DFT results

Q: What does optB86b-vdW give for Al<sub>2</sub>CoPt<sub>2</sub> (#139) (remark: doubtful: it includes the strain energy of another functional's geometry)?
A: The E<sub>f</sub> is -0.55 eV atom⁻¹.

Task: estimate the PET-MAD-S 1.6 (machine-learned potential) result for HgCu<sub>2</sub>GeSe<sub>3</sub>Te (#40).
Answer: E<sub>f</sub> -0.25 eV atom⁻¹

Q: What does r2SCAN give for Zn<sub>3</sub>Pb<sub>3</sub>S<sub>4</sub>Te<sub>2</sub> (#156)?
A: The E<sub>f</sub> is -0.55 eV atom⁻¹.

Q: What does MACE-MPA-0 (machine-learned potential) give for ReNaO<sub>4</sub> (#141)?
A: The E<sub>f</sub> is -1.95 eV atom⁻¹.
When ReNaO4 (I41/a) is measured, the formation enthalpy is -249.4 kcal/mol (298 K).

Q: What does PET-OMat-S (machine-learned potential) give for CuHgBeSe<sub>3</sub> (#44)?
A: The E<sub>f</sub> is -0.31 eV atom⁻¹.

Task: estimate the r2SCAN result for PbCsSb (#186).
Answer: E<sub>f</sub> -0.46 eV atom⁻¹

Q: What does PBEsol give for stannite-type ZnCu<sub>2</sub>GeTe<sub>4</sub>?
A: The E<sub>f</sub> is -0.14 eV atom⁻¹.

Q: What does HSE06 give for Al<sub>3</sub>Ru<sub>4</sub>Nb (#141) (remark: doubtful: it includes the strain energy of another functional's geometry)?
A: The E<sub>f</sub> is -0.89 eV atom⁻¹.